We ran PBEsol on HgN<sub>2</sub> [C2/m] and found that its mean electron effective mass is 0.16 electron masses.

When Fe<sub>7</sub>Pd [I4/mmm] is calculated with PBEsol+DMFT, the largest lasting moment of a d shell in the paramagnet is 2.104 μB and the largest instantaneous moment of a d shell is 2.512 μB.

When ZnGa<sub>2</sub>S<sub>2</sub>TeSe [P1] is calculated with RS-DDH, the calculated smallest direct gap is 2.411 eV and the median energy of the optical transitions is 6.012 eV.

When Cd4PbTe5 [R-3m] (at 3 GPa) is calculated with MACE-MPA-0 (machine-learned potential), the volume is 28 Å³ per atom.